Simulation summary

compound	symmetry	system	theory	remark	result
tetragonal NiMgCaGe2	I-4m2, #119	-	rVV10	-	DOS near EF (about ±0.4 eV) 0.496 states/eV per atom
Au2In3Sb	P-4m2	-	WC	-	DOS near EF (about ±0.4 eV) 0.361 states/eV per atom
orthorhombic ZrGe	Pnma, #62	Ta_{Zr}, 1 in 16	AM05	doubtful: the average over energy may be far from the value at the Fermi level itself, and can even change the other way	DOS near EF (about ±0.4 eV) 0.332 states/eV per atom
Ba3Sc2ZrO9	P-3m1	Lu substituting for Sc, 1 in 4	r²SCAN	-	DOS near EF (about ±0.4 eV) 0.839 states/eV per atom
trigonal ZnRh2Y3Mg3	P31m, #157	-	HSE	-	DOS near EF (about ±0.4 eV) 0.538 states/eV per atom
trigonal Zn2Rh3Zr	P-3m1, #164	vanadium substituting for zirconium, 1 in 6	r2SCAN+SOC	-	DOS near EF (about ±0.4 eV) 0.371 states/eV per atom
rhombohedral InAu2Ba	R-3m, #166	-	r2SCAN+SOC	-	DOS near EF (about ±0.4 eV) 0.503 states/eV per atom
PtAgCuAl3	Pmm2	-	v2-sregTM	-	DOS near EF (about ±0.4 eV) 0.399 states/eV per atom
orthorhombic Pd13Fe3	Amm2, #38	-	r2SCAN+rVV10	-	DOS near EF (about ±0.4 eV) 0.728 states/eV per atom; spin polarization near the Fermi level -47.28 %; largest single-site spin moment (m_max) 3.581 μ_B
monoclinic Pd4YP2	C2/m, #12	Ni_{Pd} (site 2 of 2), 1 in 16	HSE	-	DOS near EF (about ±0.4 eV) 0.293 states/eV per atom
rhombohedral Pt6CdMg3Si2	R3m, #160	-	r²SCAN	doubtful: the average over energy may be far from the value at the Fermi level itself, and can even change the other way	DOS near EF (about ±0.4 eV) 0.246 states/eV per atom
trigonal Mo5Hf5Ge6	P321, #150	Al_{Ge} (next to 2 Ge, 5 Hf and 4 Mo), 1 in 12	HSE	doubtful: the average over energy may be far from the value at the Fermi level itself, and can even change the other way	DOS near EF (about ±0.4 eV) 0.446 states/eV per atom
hexagonal SnGaZr4N2	P-6m2, #187	neutral Zr_{Ga}, 32-atom cell	HSE12s	-	DOS near EF (about ±0.4 eV) 0.389 states/eV per atom
rhombohedral In4SnMnS8	R3m, #160	neutral S_{i}, 28-atom cell	HSE	not the ground state; doubtful: the cells may be in different spin or electronic states, so their differences needn't come from the stated change	DOS near EF (about ±0.4 eV) 0.115 states/eV per atom; spin polarization near the Fermi level 30.40 %; total magnetization of the cell 5.756 μ_B; largest single-site spin moment (m_max) 3.675 μ_B
orthorhombic IrZrSi	Pnma, #62	-	GGA-PBEsol	-	DOS near EF (about ±0.4 eV) 0.531 states/eV per atom
WMoPt2	P4/mmm	-	HSE	-	DOS near EF (about ±0.4 eV) 0.568 states/eV per atom
trigonal MoTiSe3Te	P3m1, #156	neutral Te_{Se} (site 3 of 3), 24-atom cell	r²SCAN	-	DOS near EF (about ±0.4 eV) 0.333 states/eV per atom
cubic InNi4U	F-43m, #216	-	HSE	-	DOS near EF (about ±0.4 eV) 0.565 states/eV per atom
tetragonal V3B2	P4/mbm, #127	-	SOGGA	-	DOS near EF (about ±0.4 eV) 0.402 states/eV per atom
LaCuO3	R-3c	neutral La-on-Cu antisite, 40-atom cell	r²SCAN	-	DOS near EF (about ±0.4 eV) 0.212 states/eV per atom
rhombohedral WB2	R-3m, #166	-	GGA-PBEsol	-	DOS near EF (about ±0.4 eV) 0.275 states/eV per atom
monoclinic TiWZrHfTe8	C2, #5	-	LDA	-	DOS near EF (about ±0.4 eV) 0.571 states/eV per atom
TiMo5Al2	P-4m2	Zn substituting for Al, 25% Zn	r²SCAN	-	DOS near EF (about ±0.4 eV) 0.721 states/eV per atom
tetragonal GaZn2Hf2	P4/mbm, #127	Sn_{Ga}, 1 in 6	r²SCAN	-	DOS near EF (about ±0.4 eV) 0.442 states/eV per atom
Mg2Ir2Ga	P4/mbm	neutral Ga-on-Mg antisite, 40-atom cell	GGA-PBEsol	-	DOS near EF (about ±0.4 eV) 0.263 states/eV per atom
monoclinic WMoNb2Se8	Pm, #6	-	rMGGAC	-	DOS near EF (about ±0.4 eV) 0.385 states/eV per atom
Nb14WRh	Cmmm	-	r²SCAN	-	DOS near EF (about ±0.4 eV) 1.037 states/eV per atom
SnW2TaS8	-	P_{S} (next to 3 W) in a sheet, 1 in 32	GGA-PBEsol	-	DOS near EF (about ±0.4 eV) 0.307 states/eV per atom
rhombohedral CuNi2IrSc4	R-3m, #166	Fe_{Ni}, 25% Fe	r2SCAN+rVV10	-	DOS near EF (about ±0.4 eV) 0.564 states/eV per atom
HfTi4NbN6	P4mm	-	GGA-PBEsol	-	DOS near EF (about ±0.4 eV) 0.409 states/eV per atom
TiV2Sn	P42/mmc	neutral Sn-on-Ti antisite, 32-atom cell	GGA-PBEsol	-	DOS near EF (about ±0.4 eV) 1.181 states/eV per atom
orthorhombic Cu3AgSr2Sb4	C222, #21	Eu_{Sr}, 1 in 6	r²SCAN	-	DOS near EF (about ±0.4 eV) 0.449 states/eV per atom; spin polarization near the Fermi level 36.56 %; total magnetization of the cell 6.787 μ_B; largest single-site spin moment (m_max) 6.509 μ_B